Computed values

Calculations on Li2BeI4 (I-42m) with r2SCAN+rVV10 shifted to the HSE06 gap yield a lowest photon energy with direct absorption coefficient α<sub>dir</sub> ≥ 1 μm⁻¹ of 5.68 eV, a theoretical energy difference ΔE (absorption onset minus band gap) of 0.37 eV, a lowest photon energy with direct absorption coefficient α<sub>dir</sub> ≥ 10 μm⁻¹ of 5.96 eV, a direct-transition absorption coefficient α(589 nm) of 0.00 per μm and a theoretical maximum power conversion efficiency of a 0.5 μm thick solar cell from direct absorption of 0.0 %. With r2SCAN shifted to the HSE06 gap, we obtain for RbNaPuF6 (P-31c) a lowest photon energy with direct absorption coefficient α<sub>dir</sub> ≥ 1 μm⁻¹ of 6.89 eV, a theoretical energy difference ΔE (absorption onset minus band gap) of 2.93 eV, a lowest photon energy with direct absorption coefficient α<sub>dir</sub> ≥ 10 μm⁻¹ of 7.46 eV, a direct-transition absorption coefficient α(589 nm) of 0.00 per μm and a theoretical maximum power conversion efficiency of a 0.5 μm thick solar cell from direct absorption of 0.0 %. With r2SCAN+U shifted to the HSE06 gap, we obtain for Co3Se4O10Cl2 (C2/m) a lowest photon energy with direct absorption coefficient α<sub>dir</sub> ≥ 1 μm⁻¹ of 4.43 eV, a theoretical energy difference ΔE (absorption onset minus band gap) of 0.19 eV, a lowest photon energy with direct absorption coefficient α<sub>dir</sub> ≥ 10 μm⁻¹ of 4.96 eV, a direct-transition absorption coefficient α(589 nm) of 0.00 per μm and a theoretical maximum power conversion efficiency of a 0.5 μm thick solar cell from direct absorption of 0.0 %. With r2SCAN shifted to the HSE06 gap, we obtain for LiInMo2O8 (C2/c) a lowest photon energy with direct absorption coefficient α<sub>dir</sub> ≥ 1 μm⁻¹ of 4.41 eV, a theoretical energy difference ΔE (absorption onset minus band gap) of 0.11 eV, a lowest photon energy with direct absorption coefficient α<sub>dir</sub> ≥ 10 μm⁻¹ of 4.57 eV, a direct-transition absorption coefficient α(589 nm) of 0.00 per μm and a theoretical maximum power conversion efficiency of a 0.5 μm thick solar cell from direct absorption of 0.0 %. Calculations on TlH<sub>2</sub>F<sub>3</sub> (C2/c, monoclinic) with r2SCAN shifted to the HSE06 gap yield a lowest photon energy with direct absorption coefficient α<sub>dir</sub> ≥ 1 μm⁻¹ of 5.93 eV, a theoretical energy difference ΔE (absorption onset minus band gap) of 0.08 eV, a lowest photon energy with direct absorption coefficient α<sub>dir</sub> ≥ 10 μm⁻¹ of 6.20 eV, a direct-transition absorption coefficient α(589 nm) of 0.00 per μm and a theoretical maximum power conversion efficiency of a 0.5 μm thick solar cell from direct absorption of 0.0 %. Calculations on C<sub>5</sub>H<sub>5</sub>NO<sub>4</sub>S (P2<sub>1</sub>2<sub>1</sub>2<sub>1</sub>, orthorhombic) with r2SCAN+rVV10 shifted to the HSE06 gap yield a lowest photon energy with direct absorption coefficient α<sub>dir</sub> ≥ 1 μm⁻¹ of 5.19 eV, a theoretical energy difference ΔE (absorption onset minus band gap) of 0.02 eV, a lowest photon energy with direct absorption coefficient α<sub>dir</sub> ≥ 10 μm⁻¹ of 5.28 eV, a direct-transition absorption coefficient α(589 nm) of 0.00 per μm and a theoretical maximum power conversion efficiency of a 0.5 μm thick solar cell from direct absorption of 0.0 %. With r2SCAN shifted to the HSE06 gap, we obtain for Na<sub>5</sub>Pr<sub>4</sub>Ge<sub>4</sub>O<sub>16</sub>F (I-4, tetragonal) (remark: 4f levels left out) a lowest photon energy with direct absorption coefficient α<sub>dir</sub> ≥ 1 μm⁻¹ of 5.76 eV, a theoretical energy difference ΔE (absorption onset minus band gap) of 0.18 eV, a lowest photon energy with direct absorption coefficient α<sub>dir</sub> ≥ 10 μm⁻¹ of 6.56 eV, a direct-transition absorption coefficient α(589 nm) of 0.00 per μm and a theoretical maximum power conversion efficiency of a 0.5 μm thick solar cell from direct absorption of 0.0 %. With r2SCAN+rVV10 shifted to the HSE06 gap, we obtain for CaInBr3 (Cmcm) a lowest photon energy with direct absorption coefficient α<sub>dir</sub> ≥ 1 μm⁻¹ of 4.06 eV, a theoretical energy difference ΔE (absorption onset minus band gap) of 0.31 eV, a lowest photon energy with direct absorption coefficient α<sub>dir</sub> ≥ 10 μm⁻¹ of 4.53 eV, a direct-transition absorption coefficient α(589 nm) of 0.00 per μm and a theoretical maximum power conversion efficiency of a 0.5 μm thick solar cell from direct absorption of 0.0 %. Calculations on CsTlGeOS<sub>2</sub> (C2/m, monoclinic) with r2SCAN+rVV10 shifted to the HSE06 gap yield a lowest photon energy with direct absorption coefficient α<sub>dir</sub> ≥ 1 μm⁻¹ of 3.63 eV, a theoretical energy difference ΔE (absorption onset minus band gap) of 0.18 eV, a lowest photon energy with direct absorption coefficient α<sub>dir</sub> ≥ 10 μm⁻¹ of 4.06 eV, a direct-transition absorption coefficient α(589 nm) of 0.00 per μm and a theoretical maximum power conversion efficiency of a 0.5 μm thick solar cell from direct absorption of 0.8 %. Calculations on BaEr<sub>2</sub>NiO<sub>5</sub> (barium erbium nickel oxide) (Immm, orthorhombic) with r2SCAN+U shifted to the HSE06 gap (remark: 4f levels left out) yield a lowest photon energy with direct absorption coefficient α<sub>dir</sub> ≥ 1 μm⁻¹ of 4.59 eV, a theoretical energy difference ΔE (absorption onset minus band gap) of 0.92 eV, a lowest photon energy with direct absorption coefficient α<sub>dir</sub> ≥ 10 μm⁻¹ of 5.06 eV, a direct-transition absorption coefficient α(589 nm) of 0.00 per μm and a theoretical maximum power conversion efficiency of a 0.5 μm thick solar cell from direct absorption of 0.0 %. With r2SCAN+U shifted to the HSE06 gap, we obtain for Ce<sub>3</sub>CCl<sub>5</sub> (C2/c, monoclinic) a lowest photon energy with direct absorption coefficient α<sub>dir</sub> ≥ 1 μm⁻¹ of 3.31 eV, a theoretical energy difference ΔE (absorption onset minus band gap) of 0.10 eV, a lowest photon energy with direct absorption coefficient α<sub>dir</sub> ≥ 10 μm⁻¹ of 4.18 eV, a direct-transition absorption coefficient α(589 nm) of 0.00 per μm and a theoretical maximum power conversion efficiency of a 0.5 μm thick solar cell from direct absorption of 1.1 %. Calculations on LiMgInMo<sub>3</sub>O<sub>12</sub> (P-1, triclinic) with r2SCAN shifted to the HSE06 gap yield a lowest photon energy with direct absorption coefficient α<sub>dir</sub> ≥ 1 μm⁻¹ of 4.99 eV, a theoretical energy difference ΔE (absorption onset minus band gap) of 0.21 eV, a lowest photon energy with direct absorption coefficient α<sub>dir</sub> ≥ 10 μm⁻¹ of 5.49 eV, a direct-transition absorption coefficient α(589 nm) of 0.00 per μm and a theoretical maximum power conversion efficiency of a 0.5 μm thick solar cell from direct absorption of 0.0 %. Calculations on LiPuO<sub>2</sub>(AsO<sub>4</sub>) (P-1, triclinic) with r2SCAN shifted to the HSE06 gap yield a lowest photon energy with direct absorption coefficient α<sub>dir</sub> ≥ 1 μm⁻¹ of 3.46 eV, a theoretical energy difference ΔE (absorption onset minus band gap) of 0.05 eV, a lowest photon energy with direct absorption coefficient α<sub>dir</sub> ≥ 10 μm⁻¹ of 4.40 eV, a direct-transition absorption coefficient α(589 nm) of 0.00 per μm and a theoretical maximum power conversion efficiency of a 0.5 μm thick solar cell from direct absorption of 1.1 %. With r2SCAN shifted to the HSE06 gap, we obtain for SrAg(HF<sub>2</sub>)F<sub>4</sub> (P-1, triclinic) a lowest photon energy with direct absorption coefficient α<sub>dir</sub> ≥ 1 μm⁻¹ of 4.05 eV, a theoretical energy difference ΔE (absorption onset minus band gap) of 0.11 eV, a lowest photon energy with direct absorption coefficient α<sub>dir</sub> ≥ 10 μm⁻¹ of 4.87 eV, a direct-transition absorption coefficient α(589 nm) of 0.00 per μm and a theoretical maximum power conversion efficiency of a 0.5 μm thick solar cell from direct absorption of 0.0 %. Calculations on C16H16N2 (P21/c) with r2SCAN+rVV10 shifted to the HSE06 gap yield a lowest photon energy with direct absorption coefficient α<sub>dir</sub> ≥ 1 μm⁻¹ of 3.17 eV, a theoretical energy difference ΔE (absorption onset minus band gap) of 0.02 eV, a lowest photon energy with direct absorption coefficient α<sub>dir</sub> ≥ 10 μm⁻¹ of 3.27 eV, a direct-transition absorption coefficient α(589 nm) of 0.00 per μm and a theoretical maximum power conversion efficiency of a 0.5 μm thick solar cell from direct absorption of 3.0 %. With r2SCAN+rVV10 shifted to the HSE06 gap, we obtain for alpha-Tl<sub>2</sub>Te<sub>2</sub>O<sub>5</sub> a lowest photon energy with direct absorption coefficient α<sub>dir</sub> ≥ 1 μm⁻¹ of 3.69 eV, a theoretical energy difference ΔE (absorption onset minus band gap) of 0.29 eV, a lowest photon energy with direct absorption coefficient α<sub>dir</sub> ≥ 10 μm⁻¹ of 3.93 eV, a direct-transition absorption coefficient α(589 nm) of 0.00 per μm and a theoretical maximum power conversion efficiency of a 0.5 μm thick solar cell from direct absorption of 0.7 %. Calculations on rubidium potassium indium bromide (RbK2In3Br6) (C2/m) with r2SCAN+rVV10 shifted to the HSE06 gap yield a lowest photon energy with direct absorption coefficient α<sub>dir</sub> ≥ 1 μm⁻¹ of 3.58 eV, a theoretical energy difference ΔE (absorption onset minus band gap) of 0.22 eV, a lowest photon energy with direct absorption coefficient α<sub>dir</sub> ≥ 10 μm⁻¹ of 4.11 eV, a direct-transition absorption coefficient α(589 nm) of 0.00 per μm and a theoretical maximum power conversion efficiency of a 0.5 μm thick solar cell from direct absorption of 1.1 %. With r2SCAN+rVV10 shifted to the HSE06 gap, we obtain for C14H16O3S (P-1) a lowest photon energy with direct absorption coefficient α<sub>dir</sub> ≥ 1 μm⁻¹ of 4.40 eV, a theoretical energy difference ΔE (absorption onset minus band gap) of 0.04 eV, a lowest photon energy with direct absorption coefficient α<sub>dir</sub> ≥ 10 μm⁻¹ of 4.45 eV, a direct-transition absorption coefficient α(589 nm) of 0.00 per μm and a theoretical maximum power conversion efficiency of a 0.5 μm thick solar cell from direct absorption of 0.0 %. Calculations on Li<sub>2</sub>CaCdCl<sub>6</sub> (lithium calcium cadmium chloride) (R3, rhombohedral) with r2SCAN shifted to the HSE06 gap yield a lowest photon energy with direct absorption coefficient α<sub>dir</sub> ≥ 1 μm⁻¹ of 5.80 eV, a theoretical energy difference ΔE (absorption onset minus band gap) of 0.07 eV, a lowest photon energy with direct absorption coefficient α<sub>dir</sub> ≥ 10 μm⁻¹ of 6.14 eV, a direct-transition absorption coefficient α(589 nm) of 0.00 per μm and a theoretical maximum power conversion efficiency of a 0.5 μm thick solar cell from direct absorption of 0.0 %. With r2SCAN shifted to the HSE06 gap, we obtain for BaHfGeO<sub>5</sub> (C2/c, monoclinic) a lowest photon energy with direct absorption coefficient α<sub>dir</sub> ≥ 1 μm⁻¹ of 5.65 eV, a theoretical energy difference ΔE (absorption onset minus band gap) of 0.29 eV, a lowest photon energy with direct absorption coefficient α<sub>dir</sub> ≥ 10 μm⁻¹ of 6.63 eV, a direct-transition absorption coefficient α(589 nm) of 0.00 per μm and a theoretical maximum power conversion efficiency of a 0.5 μm thick solar cell from direct absorption of 0.0 %. With r2SCAN shifted to the HSE06 gap, we obtain for Y<sub>6</sub>TeO<sub>12</sub> (R-3, rhombohedral) a lowest photon energy with direct absorption coefficient α<sub>dir</sub> ≥ 1 μm⁻¹ of 4.93 eV, a theoretical energy difference ΔE (absorption onset minus band gap) of 0.17 eV, a lowest photon energy with direct absorption coefficient α<sub>dir</sub> ≥ 10 μm⁻¹ of 6.07 eV, a direct-transition absorption coefficient α(589 nm) of 0.00 per μm and a theoretical maximum power conversion efficiency of a 0.5 μm thick solar cell from direct absorption of 0.0 %. With r2SCAN shifted to the HSE06 gap, we obtain for Ba<sub>2</sub>TaN<sub>3</sub> (barium tantalum nitride) (C2/c, monoclinic) a lowest photon energy with direct absorption coefficient α<sub>dir</sub> ≥ 1 μm⁻¹ of 3.06 eV, a theoretical energy difference ΔE (absorption onset minus band gap) of 0.07 eV, a lowest photon energy with direct absorption coefficient α<sub>dir</sub> ≥ 10 μm⁻¹ of 3.49 eV, a direct-transition absorption coefficient α(589 nm) of 0.00 per μm and a theoretical maximum power conversion efficiency of a 0.5 μm thick solar cell from direct absorption of 3.7 %. Calculations on Rb<sub>2</sub>FeCl<sub>4</sub> (rubidium iron chloride) (I4/mmm, tetragonal) with r2SCAN+U+rVV10 shifted to the HSE06 gap yield a lowest photon energy with direct absorption coefficient α<sub>dir</sub> ≥ 1 μm⁻¹ of 4.95 eV, a theoretical energy difference ΔE (absorption onset minus band gap) of 0.98 eV, a lowest photon energy with direct absorption coefficient α<sub>dir</sub> ≥ 10 μm⁻¹ of 5.01 eV, a direct-transition absorption coefficient α(589 nm) of 0.00 per μm and a theoretical maximum power conversion efficiency of a 0.5 μm thick solar cell from direct absorption of 0.0 %. Calculations on Rb2La2CeO6 (C2/m) with r2SCAN shifted to the HSE06 gap yield a lowest photon energy with direct absorption coefficient α<sub>dir</sub> ≥ 1 μm⁻¹ of 4.58 eV, a theoretical energy difference ΔE (absorption onset minus band gap) of 0.26 eV, a lowest photon energy with direct absorption coefficient α<sub>dir</sub> ≥ 10 μm⁻¹ of 4.72 eV, a direct-transition absorption coefficient α(589 nm) of 0.00 per μm and a theoretical maximum power conversion efficiency of a 0.5 μm thick solar cell from direct absorption of 0.0 %.